Computed values

Formula; Space group; Method; Absolute value of the piezoelectric charge constant d_33 along the c axis [pC/N]
LiYMgWN4; I-4, no. 82; r2SCAN, for one domain at 0 K; 0.0
wurtzite lithium fluoride; -; r2SCAN, for one domain at 0 K; 31.3
4H-silicon carbide; -; r2SCAN, for one domain at 0 K; 0.2
potassium metagallate; Pna21, no. 33; r2SCAN, for one domain at 0 K; 9.3
wurtzite ZnO; P63mc; r2SCAN, for one domain at 0 K; 11.9
Ba2WO5; P4mm; r2SCAN, for one domain at 0 K; 26.6
AcAl2N3; Cmc21; r2SCAN, for one domain at 0 K; 1.0
gallium oxyhydroxide; R3m, no. 160; r2SCAN, for one domain at 0 K; 16.3
tribasic sodium phosphate; Pmn21, no. 31; PBEsol, for one domain at 0 K; 11.6
BaCdSiS4; Ama2, no. 40; r2SCAN+rVV10, for one domain at 0 K; 1.6
Cs5Ta2Nb3O10F10; Cm, no. 8; r2SCAN, for one domain at 0 K; 10.9
barium zinc orthosilicate; Pna21, no. 33; r2SCAN, for one domain at 0 K; 0.4